| Compound | Symmetry | Case | Functional | Remark | Result | experiment |
|---|---|---|---|---|---|---|
| Ti2ZnN | P63/mmc | V substituting for Ti, 1 in 16 | r2SCAN+SOC | - | density of states N(E) averaged over approximately E_F ± 0.4 eV 0.503 states/eV per atom | - |
| MgSc2Pd4Sn (11-20) surface | R-3m | slab thickness = 11.4 Å | WC | - | workfunction 3.68 eV | - |
| Au4CuGa | Cmmm | - | DFT-r2SCAN | - | cell volume per atom 16.1 Å^3/atom | - |
| Cd8Zn2S2Te5Se3 | C2 | - | Stillinger-Weber (force field) | - | shear modulus (VRH average) 26.44 GPa; VRH Young's modulus 67.89 GPa; frequency of the highest optical mode at Γ in the computed cell 360.9 cm⁻¹; enthalpy of mixing ΔH_mix from the Imm2 end members Cd4ZnSTe4 and Cd4ZnSSe4 3.158 meV atom⁻¹; Hill-averaged Poisson ratio 0.284; aggregate compressional wave velocity V_P 3.940 km/s | - |
| Co2Te2ClBr | Pmm2 | - | DFT (LDA) | doubtful | density of states N(E) averaged over approximately E_F ± 0.4 eV 1.196 states/eV per atom | - |
| MgCdHg2Te4 | P-42m | Ga substituting for Cd, 1 in 4 | DFT-PBEsol | - | computed HOMO-LUMO energy gap ΔE_HL 0.000 eV; computed width of the largest electronic gap close to E_F 0.228 eV | - |
| Ag2Cu2TeO6 | - | (010) film, around 9 Å in thickness, indices relative to the ordered structure's axes, outermost Cu exchanged for Co | DFT-PBEsol | - | net spin moment 0.36 μB/atom | - |
| magnesium sulphate (MgSO4) | I-4 | - | DFT-r2SCAN | - | onset of the high-absorption region (α ≥ 10/μm) 8.575 eV; R(589 nm) 3.124 %; real part of the complex refractive index at 589 nm 1.429; extinction coefficient at 589 nm 0.000; real part of the complex refractive index at 193 nm 1.543; extinction coefficient at 193 nm 0.000 | MgSO4 (rhombic): refractive index 1.56 (at 589 nm) |
| ScAl2Si2 (0001) surface | P-3m1 | slab thickness = 18.5 Å | EV93 | - | workfunction 3.81 eV | - |
| ScNbCo4 | F-43m | neutral Sc vacancy, 24-atom cell | PBEsol+DMFT | - | largest screened d-shell local moment in the paramagnetic phase 0.358 μ_B; max. d-shell μ_inst 1.768 μ_B | - |
| beta1-Cu3Al | - | point defect Au_Cu (next to 8 Cu), on 1 of 24 sublattice sites | DFT-r2SCAN | - | density of states N(E) averaged over approximately E_F ± 0.4 eV 0.263 states/eV per atom | - |
| Sc3In2AlN6 | P-3m1 | neutral point defect Al_In, supercell of 36 atoms | DFT-HSE06 | - | computed width of the largest electronic gap close to E_F 2.636 eV; computed HOMO-LUMO energy gap ΔE_HL 2.636 eV | - |
| ZrTaNb4N6 | P3m1 | neutral Ta-on-Zr antisite, 48-atom cell, from the pure elements | DFT-HSE06 | doubtful: it includes the strain energy of another functional's geometry | formation energy E_f 1.23 eV | - |
| HfB2 | P-3m1 | Er substituting for Hf, 1 in 18 | DFT-HSE06 | - | density of states N(E) averaged over approximately E_F ± 0.4 eV 0.102 states/eV per atom; spin polarisation near the Fermi level -42.42 %; total spin magnetic moment of the cell 2.675 μ_B; maximum atom-resolved spin moment 2.827 μ_B | - |
| PtAgF6 | R-3 | point defect O_F, on 1 of 24 sublattice sites | DFT-PBEsol | - | density of states N(E) averaged over approximately E_F ± 0.4 eV 0.697 states/eV per atom | - |
| Co2PtAl3 | P4/mmm | - | DFT-HSE06 | - | density of states N(E) averaged over approximately E_F ± 0.2 eV 0.174 states/eV per atom | - |
| LiNbO3-type ZnSnO3 | R3c | Be substituting for Sn, 1 in 8 | DFT-r2SCAN | - | total spin magnetic moment of the cell 2 μ_B; maximum atom-resolved spin moment 0.319 μ_B | - |
| Nb8RuAl3C4 | Imm2 | - | DFT-HSE06 | - | density of states N(E) averaged over approximately E_F ± 0.4 eV 0.305 states/eV per atom | - |
| NaTl2CrCl6 (10-10) surface | P-3m1 | slab thickness = 11.9 Å | DFT-PBEsol | - | net spin moment 0.30 μB/atom | - |
| TaAgS2 (10-10) surface | P6_3/mmc | slab thickness = 14.2 Å | SevenNet-l3i5 (machine-learned potential) | - | surface energy per unit area 0.87 J/m2 | - |
| Cd3ZnS2Te2 | Pmm2 | point defect I_Te (next to 2 Cd and 2 Zn), on 1 of 8 sublattice sites | PET-OMAD-S+D3(BJ) (machine-learned potential) | - | substitutional energy -0.24 eV | - |
| IrIn3 | Cmcm | - | DFT-HSE06 | - | density of states N(E) averaged over approximately E_F ± 0.4 eV 0.307 states/eV per atom | - |
| trirutile-type nickel tantalate | - | vanadium substituting for Ta, on 1 of 8 sublattice sites | DFT-PBEsol | - | total spin magnetic moment of the cell 8 μ_B; maximum atom-resolved spin moment 1.554 μ_B | - |
| Pt6AuCu5 (010) surface | Immm | slab thickness = 10.9 Å | DFT-PBEsol | - | surface energy per unit area 2.25 J/m2 | - |
| La2AuSb4 | P-4m2 | - | HSEsol | - | density of states N(E) averaged over approximately E_F ± 0.4 eV 0.336 states/eV per atom | - |
| Hf5Mn4Ru | P4/mmm | - | PBEsol+DMFT | - | largest screened d-shell local moment in the paramagnetic phase 1.555 μ_B; max. d-shell μ_inst 2.455 μ_B; m*/m_band 2.268 | - |
| Ba2SrTaO6 (010) surface | C2/m | slab thickness = 9.1 Å | SevenNet-0 (machine-learned potential) | - | surface energy per unit area 0.85 J/m2 | - |
| CsRbPdSe2 (100) surface | Imm2 | slab thickness = 7.6 Å | DFT-HSE06 | - | ionization potential (IP) 2.88 eV | - |
| Rh5Ni | - | (110) film, thickness ≈ 8 Å, indexed as {100} in the underlying cubic cell | HISS | - | density of states N(E) averaged over approximately E_F ± 0.2 eV 1.115 states/eV per atom | - |
| ordered Ta0.75Nb0.25P | Imm2 | - | DFT-PBEsol | - | cell volume per atom 15.5 Å^3/atom | - |
| Mg2CuAs2O8 | P-1 | neutral point defect V_Mg, supercell of 26 atoms | r2SCAN+rVV10 | - | total spin magnetic moment of the cell 0.000 μ_B; maximum atom-resolved spin moment 0.000 μ_B | - |
| Co2ZrSi2 | I4/mmm | point defect Pt_Co, on 1 of 10 sublattice sites | DFT-r2SCAN | - | cell parameter a 3.735 Å; cell parameter along the c axis 9.704 Å; mean distance between the dopant and its 4 nearest neighbours 2.350 Å; per-atom volume change ΔV/V_0 1.947 % | - |